Computed values

* uncovered (111) face of iridium, Si atom (bonded to 2 N and 2 C) of intact adsorbed SiMe2(NMe2)2, θ = 0.98 nm⁻²: r2SCAN on r2SCAN+rVV10 geometries (remark: the hole is probably overscreened in this small cell) Bader charge of Si (with the core hole, counting its charge) 2.26 e, adsorbate's gain of Bader electrons with the core hole (which overstates the charge transfer) 0.51
* bare Si(100), with buckled dimers (p(2×2)) versus methylated amorphous SiO2 (a model of SiOCH), with 2.8 Si-CH3 and 1.4 OH per nm², initial uptake of GeH4 with no inhibitor, precursor at 10 Pa: transition-state theory on HSE06-D3(BJ)//r2SCAN+rVV10 (no better than guessing on published processes) (remark: r2SCAN+rVV10 missed its lab check on sticking probabilities; first steps on ideal surfaces, not a film's selectivity; one patch of a glass that a learned potential made; the slab may have a lower form; this approach missed its lab check on selectivity; uptake on bare Si may be too low) log10 of the uptake rate on bare Si over that on SiOCH (400 °C) 13.9, log10 of the uptake rate on bare Si over that on SiOCH (500 °C) 12.1, log10 of the uptake rate on bare Si over that on SiOCH (600 °C) 10.3
* Sn on P's site in free-standing monolayer phosphorene: r2SCAN+rVV10 (remark: depends on the cell's size; not checked against measurements) formation energy when neutral (from α-Sn and black P) 1.00 eV, formation energy when neutral (with P from the monolayer itself and the rest from the elements) 1.09 eV
* the gas-phase reaction W(OMe)6 → W(OMe)5 + OMe: PBE0-D3(BJ) (remark: not checked against measurements) bond dissociation enthalpy at 298 K 306.0 kJ/mol, reaction entropy at 298 K and 1 bar 201 J/(mol K)
* TS1 (B(OH)2-NHSiH3 + H3PO4, B–N cleavage, SiBN cluster model, aq.), 3 further explicit waters, etchant at 1 mol/L, associative path; at this point: B-O forms: B3LYP-D4/C-PCM B-N distance (bond to the leaving group) 1.554 Å, magnitude of the imaginary frequency 105 cm-1, B-O distance (forming bond) 2.202 Å, angle between the forming bond and the bond to the leaving group 91 degrees
* (0001)-oriented β-Si3N4 with surface concentrations of 6.0 × 10¹⁴ NH2/cm² and 6.0 × 10¹⁴ NH/cm², C atom (in C5H5Mg; bonded to H, 2 C and Mg; one of 2 alike) of the adsorbed product of the step N-H* + MgCp2 → N-Mg(C5H5)* + CpH, θ = 0.67 nm⁻²: r2SCAN on r2SCAN+rVV10 geometries (remark: the product may have lower forms) Bader charge of C (ground state) -0.23 e, Bader charge of C (with the core hole, counting its charge) -1.32 e, adsorbate's gain of Bader electrons with the core hole (which overstates the charge transfer) 0.10
* amorphous indium gallium zinc oxide with an atomic ratio of In:Ga:Zn = 2:1:2, O atom (bonded to 1 In and 3 Ga; 2.95 Å from the defect) at an O vacancy (charge 0; the missing O was bonded to 1 In, 1 Ga and 1 Zn; nearest metals Ga at 1.6 Å, Zn at 1.6 Å, In at 2.0 Å, In at 3.5 Å and Ga at 3.6 Å): DFT-r2SCAN (remark: not checked against measurements; a learned potential made the glass; with the core hole its sign may differ) initial-state O 1s binding-energy shift (relative to its element's mean in the defect-free film) 0.36 eV, initial-state O 1s binding-energy shift (relative to the same atom without the defect) -0.04 eV
* densified a-SiO2, one Kr atom, at one supercell's bottleneck, ringed by 7 Si and 7 O atoms and centred 1.91 Å from the nearest atom of the empty host, with a closest Kr–O contact of 2.63 Å: r2SCAN+rVV10 (remark: not checked against measurements; the glass is a bond-switching model) barrier to permeation (highest point of the easiest path through the glass, relative to the free gas) 3.08 eV, barrier to diffusion (highest point of the easiest path through the glass, relative to the lowest site) 2.86 eV, zero-point correction to the barrier to permeation 0.02 eV
* amorphous indium gallium zinc oxide with an atomic ratio of In:Ga:Zn = 3:1:1, In atom (bonded to 5 O; 3.99 Å from the defect) at interstitial H (charge -1; as a hydroxyl; nearest metals Zn at 2.5 Å, Ga at 2.5 Å, Zn at 2.5 Å, In at 2.6 Å and In at 2.8 Å): LAK on r2SCAN geometries (remark: such values missed their lab check, which had only other elements; a learned potential made the glass; it may ionize in a larger cell; metals trap two of the electrons, and in HSE06 such forms are almost never as stable as charge +1; includes a lasting rearrangement of the glass) quadrupole coupling C_Q of ¹¹⁵In 207 MHz
* bond scission of adsorbed SiF2CH3 that gives CH3* and SiF2* on the Si-terminated (110) surface of Mo5Si3: rev-vdW-DF2 (remark: not checked against measurements) reaction energy (each species adsorbed separately) -0.04 eV
* one extra Ru atom in 7% F fluorosilicate glass (SiOF), charge state +3, EF at midgap, averaged over the lowest-energy site of each cell: DFT-r2SCAN (remark: not checked against measurements; the glass is a bond-switching model) solution energy (against bulk Ru) 11.12 eV, solution energy (against a free Ru atom) 4.85 eV
* KCu2Se2 (space group I4/mmm), r2SCAN structure: r2SCAN + spin-orbit coupling mean Fermi velocity 3.36 ×10⁵ m/s
* amorphous InGaZnO4, O atom (neighbours Ga at 1.81 Å (which has 3 O), Zn at 2.06 Å (4 O), In at 2.19 Å (5 O); 2.81 Å from the defect) at an O vacancy (charge +1; the missing O was bonded to 1 In, 1 Ga and 2 Zn; nearest metals Ga at 1.8 Å, Zn at 2.1 Å, Zn at 2.1 Å, In at 2.7 Å and In at 3.2 Å): HSE06 on r2SCAN geometries (remark: not checked against measurements; a learned potential made the glass; this form is never the stable one in HSE06) isotropic ¹⁷O hyperfine coupling -54.7 MHz, principal ¹⁷O hyperfine value (smallest in size) -38.0 MHz, principal ¹⁷O hyperfine value (middle in size) -39.1 MHz, principal ¹⁷O hyperfine value (largest in size) -86.9 MHz
* conversion of adsorbed Ti(NH)I3 to adsorbed Ti(HI)NI2 on the N/Ti-terminated TiN(100) surface: harmonic transition-state theory on RPBE//rev-vdW-DF2 (remark: a bond is so stretched that an adsorbate may be little more than its pieces) log10 of the backward rate constant in s⁻¹ (300 °C) 9.8
* In-doped wurtzite GaN with In on 8.33% of cation sites, 0 GPa, Ga44In4N48 quasirandom supercell, single configuration: DFT-HSE06 (remark: not checked against measurements) electromechanical coupling kt² 1.8 %
* an extra Co atom in amorphous TiO2, charge +3, Fermi level at mid-gap, mean over cells' lowest sites: DFT-r2SCAN (remark: not checked against measurements; a learned potential made the glass) solution energy (against bulk Co) -1.51 eV, solution energy (against a free Co atom) -6.14 eV
* CoSi2(111) without adsorbates, its outer trilayer consisting of one Co plane between two Si planes, Cl atom (in Cl3Ti; bonded to Ti, and to Si of the surface; one of 2 alike) of reacted TiCl4 (split into Cl3Ti (on Co and Si) and Cl (on Co and Si)), θ = 0.91 nm⁻²: r2SCAN ΔSCF on r2SCAN+rVV10 geometries (remark: its lab check passed, but had no case like this; other products may be lower) core-level Cl 2p3/2 binding energy (from the Fermi level, calibrated to one measured line) 198.71 eV
* InGaZnO4 (R3m) with Zr on 25% of the Zn sites (3.1×10²¹ cm⁻³), crystal with Ga and Zn in separate layers, periodic array of neutral dopants, at the undoped r2SCAN lattice, no spin-orbit coupling: TASK on r2SCAN geometries (remark: the same calculation in HSE06 missed its lab check) optical effective mass of the electrons 0.831 m_e, unscreened plasma energy 3.19 eV
* the (31-44) twin boundary in hcp Re: DFT-r2SCAN (remark: not checked against measurements; may depend on the cell's size) work of separation to the crystal's plain, relaxed faces 5.79 J/m²
* Ru_i in a-SiCN:H ([H] = 39 at.%), charge state +2, EF at midgap, averaged over the lowest-energy site of each cell: r2SCAN+rVV10 on r2SCAN geometries (remark: not checked against measurements; the glass is a bond-switching model; the glass settled further in some cells) solution energy (against bulk Ru) 4.63 eV, solution energy (against a free Ru atom) -2.04 eV
* amorphous indium gallium zinc oxide with an atomic ratio of In:Ga:Zn = 4:1:1, In atom (bonded to 5 O; to 6 O without the defect; 2.81 Å from the defect) at interstitial H (charge +1; as a hydroxyl; nearest metals In at 2.4 Å, In at 2.8 Å, In at 2.8 Å, In at 2.9 Å and Ga at 3.0 Å): DFT-r2SCAN (remark: such values missed their lab check, which had only other elements; a learned potential made the glass) quadrupole coupling C_Q of ¹¹⁵In 360 MHz, field-gradient asymmetry η 0.06
* a free-standing (001) film of 6 cation layers cut from monoclinic (P21/c) Hf0.5Zr0.5O2, Hf and Zr in alternate planes, with 2 H2O taken up on each face per 27 Å² cell: HSE06 on r2SCAN+rVV10 geometries (remark: not checked against measurements; sensitive to the arrangement of H; the k-mesh can miss a band edge) ionisation energy (face with the higher vacuum level) 7.23 eV, ionisation energy (face with the lower vacuum level) 6.98 eV, electron affinity (face with the higher vacuum level) 1.76 eV, electron affinity (face with the lower vacuum level) 1.51 eV, calculated band gap (counting any surface states) 5.47 eV
* clean (110) surface of NiAl, O atom (bonded to C and Si) of intact adsorbed Si(OEt)4, θ = 1.08 nm⁻²: r2SCAN+rVV10 (remark: partly dissociated, with a bond stretched by over 18%) bond length O-C 1.43 Å, bond length O-Si 1.66 Å, height above the adsorbate-free surface's top heavy atom 3.4 Å
* interstitial O2 molecule in a-InGaZnO of composition In:Ga:Zn = 2:3:1, at a void-edge site hosting molecular O2 (S = 1) at q = 0, neither O coordinated to a metal: HSE06 (relaxed in HSE06) (remark: a learned potential made the glass; not checked against measurements, and a related check on crystals missed; one site in one model; includes a lasting rearrangement of the glass) effective correlation energy U -0.08 eV
* second reaction intermediate of Ta-O bond breaking in the wet etching of Ta2O5 by aqueous HF2⁻ (cluster model TaO(OH)2-OTaO(OH)2), 3 further explicit waters, etchant at 1 mol/L, a path on which the metal first binds the new group; at this point: with the bond whole and a new group other than water on the metal: ωB97M-V/SMD//B3LYP-D4 Ta-O Wiberg bond order (bond to the leaving group) 1.01, intrinsic atomic orbital charge on the central Ta 2.04 e, intrinsic atomic orbital charge on the leaving O -0.81 e
* Pca2_1 HfO2 (101) slab in vacuum (8 cation layers), P along c, 2 F⁻ adsorbed on the P+ surface and 2 F substituting for O on the P− surface per 36 Å²: r2SCAN+rVV10 (remark: not checked against measurements; includes the effect of the field from its faces' net charge; it may have no barrier to the lower form; only metastable) excess energy per surface area (mean of both faces, relative to the crystal and free HF and H2O at 0 K) 1.060 J/m², energy relative to the bulk monoclinic (P21/c) phase and free HF and H2O at 0 K 345.9 meV per cation, energy change from the bare film (per pair of charges put on the faces, taking up HF and giving off H2O, negative if favorable) -2.974 eV, energy above the lowest structure found for this film 44 meV per cation
* CH2CHCH adsorbed on Si-terminated IrSi(011) (axes b < a < c): rev-vdW-DF2 (remark: this method missed its lab check) formation energy (against CH4(g) and H2(g)) 2.37 eV
* the reaction MoO2Cl2* + SiH3* → MoO2Cl* + SiH3Cl* on Mo/Si-terminated tetragonal MoSi2(110): harmonic transition-state theory on optB88-vdW//rev-vdW-DF2 (remark: the same calculation in rev-vdW-DF2 missed its lab check on barriers) log10 of the forward rate constant in s⁻¹ (200 °C, per site at unit coverages) 5.8, log10 of the forward rate constant in s⁻¹ (300 °C, per site at unit coverages) 7.2, log10 of the forward rate constant in s⁻¹ (400 °C, per site at unit coverages) 8.2, log10 of the backward rate constant in s⁻¹ (300 °C, per site at unit coverages) 8.2
* Ti-doped m-Hf0.5Zr0.5O2 (P21/c), 6.25 cat% Ti, Hf15Zr15Ti2O64 SQS supercell, one configuration, matched to the polar phase's (111) plane at 0% biaxial strain, own lowest-energy orientation: r2SCAN+rVV10 (remark: the monoclinic phase is strongly distorted) mean Born effective charge of Ti 5.26 e, mean Born effective charge of Hf 5.26 e, mean Born effective charge of Zr 5.34 e, mean Born effective charge of O -2.65 e
* amorphous MoO3 slab with a surface OH density of 4.1 per nm², modeling the native oxide on molybdenum, reaction Hf(NMe2)4 → Hf(NMe2)3* + NMe2* (Hf(NMe2)4 = tetrakis(dimethylamido)hafnium) at a full inhibitor layer of acetic acid (bound by AcOH + OH* → C2H3O2* + H2O; 4.1 per nm²), in-plane cell area 1.46 nm²: r2SCAN+rVV10 (remark: not checked against measurements; a lower path may exist; a structure isn't fully relaxed; from a constrained structure, not a true saddle; one patch of a glass that a learned potential made; other bonds change too; the reference layer relaxed to a lower form) transition-state energy (relative to the separated reactants) -1.12 eV, shift of the transition-state energy by the inhibitor (inhibited less uninhibited surface, each at its best site) 0.13 eV
* non-crystalline In-Zn oxide of metal composition In:Zn = 1:1, Zn atom (neighbours O at 1.85, 1.87 and 1.97 Å; nearest metal Zn at 2.98 Å; 2.33 Å from the defect) at an O vacancy (charge +2; the missing O was bonded to 2 In and 2 Zn; nearest metals Zn at 2.3 Å, In at 2.5 Å, In at 2.7 Å, Zn at 3.1 Å and Zn at 3.2 Å): r2SCAN ΔSCF (remark: not checked against measurements; a learned potential made the glass; without the cell's charged background, about 0.2 eV higher per unit of positive charge) core-level Zn 2p binding-energy shift (relative to its element's mean in the defect-free film) 0.87 eV
* gaseous SiFCl2I, name: dichlorofluoroiodosilane: PBE0-D3(BJ)//ωB97X-D3(BJ) (remark: not checked against measurements) adiabatic electron affinity 1.20 eV, anion vertical detachment energy 2.80 eV